compound, functional, interface energy [J/m²]
TiB2/BP (001) interface, r²SCAN, 2.03
Os on Cd2SeTe(001), r²SCAN, 1.91